Computed values

At the DD-PBE0 on HSE06 geometries level, a F-for-O substitution next to a Ga-for-Sn substitution in tetragonal rutile tin dioxide (charge +1, spin 1/2, about Cs symmetry, nucleus: Sn with 6 O at 2.01 to 2.20 Å, 2.2 Å from the atom with the most spin) shows a net spin on the atom (in its Voronoi cell) of -0.006 electrons.

According to DD-PBE0 on HSE06 geometries, an Y-for-Hf substitution next to interstitial H in m-hafnium oxide (charge -1, spin 1/2, about C1 symmetry, nucleus: Hf with 7 O at 2.07 to 2.25 Å, 3.19 Å from the atom with the most spin) (remark: this charge is never the stable one) has a net spin on the atom (in its Voronoi cell) of 0.163 electrons.

At the PBEsol on HSE06 geometries level, a Cr-for-Ga substitution in 3C-gallium phosphide (charge 0, spin 3/2, about C3v symmetry, nucleus: Ga with 4 P at 2.36 to 2.38 Å, 3.83 Å from the atom with the most spin, mean of 6 alike) shows a net spin on the atom (in its Voronoi cell) of 0.009 electrons.

At the HSE06 level, a Si-for-P substitution in ZB indium phosphide (charge 0, spin 1/2, about Cs symmetry, nucleus: P with 4 In at 2.55 to 2.57 Å, 4.16 Å from the atom with the most spin) (remark: sensitive to the k-mesh) shows a net spin on the atom (in its Voronoi cell) of 0.027 electrons, a net s spin on the atom (in its PAW sphere) of 0.001 electrons and a net p spin on the atom (in its PAW sphere) of 0.016 electrons.

According to PBEsol on HSE06 geometries, a S-for-N substitution next to a Zr-for-Al substitution in w-aluminum nitride (charge +1, spin 1/2, about Cs symmetry, nucleus: Zr with 4 N at 2.04 to 2.42 Å and 1 S at 2.44 Å, part of the defect and with the most spin) has a net spin on the atom (in its Voronoi cell) of 0.514 electrons.

At the HSE06 level, Y on La's site next to a vacancy of O in hexagonal La2O3 [P-3m1] (charge -1, spin 1/2, on the O site with 6 La at a mean 2.73 Å, about C1 symmetry, nucleus: La with 7 O at 2.31 to 2.77 Å, 3.96 Å from the atom with the most spin) (remark: this charge is never the stable one; the defect's images may have set the spin's place) shows a net spin on the atom (in its Voronoi cell) of 0.006 electrons, a net d spin on the atom (in its PAW sphere) of 0.003 electrons and a net f spin on the atom (in its PAW sphere) of 0.002 electrons.

According to HSE06, a Nb-for-Zr substitution next to a vacant O site in m-zirconia (charge -2, spin 1/2, on the O site with 4 Zr at a mean 2.21 Å, about C1 symmetry, nucleus: Zr with 6 O at 2.08 to 2.26 Å, 3.2 Å from the atom with the most spin) has a net spin on the atom (in its Voronoi cell) of -0.014 electrons, a net s spin on the atom (in its PAW sphere) of -0.005 electrons, a net p spin on the atom (in its PAW sphere) of -0.001 electrons and a net d spin on the atom (in its PAW sphere) of -0.009 electrons.

At the r²SCAN on HSE06 geometries level, an Au-for-Ga substitution in zinc-blende gallium arsenide (charge 0, spin 1, about C3v symmetry, nucleus: Ga with 4 As at 2.43 to 2.46 Å, 3.97 Å from the atom with the most spin, mean of 3 alike) (remark: the ground state is unsure; sensitive to the k-mesh) shows a net spin on the atom (in its Voronoi cell) of 0.013 electrons.

At the r²SCAN on HSE06 geometries level, Sc on Si's site next to interstitial F in 4H-SiC [P63mc] (4H polytype, charge +1, spin 1/2, on the quasi-cubic site of Si, about Cs symmetry, nucleus: C with 3 Si at 1.86 to 1.88 Å and 1 Sc at 2.17 Å, with the most spin) shows a net spin on the atom (in its Voronoi cell) of 0.557 electrons.

According to DD-PBE0 on HSE06 geometries, a Sn-for-Ga substitution next to a vacant Ga site in β-gallium oxide [C2/m] (charge -1, spin 1/2, on the Ga site with 4 O at a mean 1.84 Å and the Ga site with 4 O at a mean 1.84 Å, about Cs symmetry, nucleus: Sn with 6 O at 2.02 to 2.06 Å, part of the defect, 3.71 Å from the atom with the most spin) (remark: this charge is never the stable one) has a net spin on the atom (in its Voronoi cell) of 0.000 electrons.

At the HSE06 level, a F-for-O substitution next to a F-for-O substitution in theta-alumina (charge +1, spin 1/2, on the O site with 3 Al at a mean 1.83 Å and the O site with 3 Al at a mean 1.79 Å, about C1 symmetry, nucleus: F with 3 Al at 1.85 to 2.12 Å, part of the defect, 1.85 Å from the atom with the most spin) (remark: this charge is never the stable one) shows a net spin on the atom (in its Voronoi cell) of 0.064 electrons, a net s spin on the atom (in its PAW sphere) of 0.007 electrons and a net p spin on the atom (in its PAW sphere) of 0.020 electrons.

At the r²SCAN on HSE06 geometries level, a N-for-O substitution next to a vacant Y site in C-type yttrium oxide (charge +1, spin 1/2, on the Y site with 6 O at a mean 2.28 Å, about C1 symmetry, nucleus: Y with 6 O at 2.22 to 2.43 Å, 3.62 Å from the atom with the most spin) shows a net spin on the atom (in its Voronoi cell) of 0.003 electrons.

At the r²SCAN on HSE06 geometries level, substitutional Ag in alpha-germanium (at the measured lattice, charge -2, spin 1/2, about Cs symmetry, nucleus: Ge with 3 Ge at 2.43 to 2.45 Å and 1 Ag at 2.48 Å, with the most spin) (remark: probably depends on the cell's size; sensitive to the k-mesh) shows a net spin on the atom (in its Voronoi cell) of 0.211 electrons.

At the PBEsol on HSE06 geometries level, an Os-for-Si substitution in beta-silicon nitride [P6₃/m] (charge -1, spin 1/2, about Cs symmetry, nucleus: Si with 4 N at 1.66 to 1.75 Å, 3.09 Å from the atom with the most spin, mean of 2 alike) shows a net spin on the atom (in its Voronoi cell) of 0.018 electrons.

At the r²SCAN on HSE06 geometries level, a Pd-for-Ti substitution in rutile titanium dioxide [P4₂/mnm] (charge +1, spin 1/2, about C1 symmetry, nucleus: Pd with 6 O at 1.94 to 1.98 Å, part of the defect, 1.94 Å from the atom with the most spin) (remark: a lower, rearranged state exists) shows a net spin on the atom (in its Voronoi cell) of 0.127 electrons.

According to DD-PBE0 on HSE06 geometries, B on Ga's site next to Mn on Ga's site in wurtzite GaN [P63mc] (charge +1, spin 3/2, about C1 symmetry, nucleus: Mn with 4 N at 1.87 to 1.94 Å, part of the defect and with the most spin) has a net spin on the atom (in its Voronoi cell) of 3.042 electrons.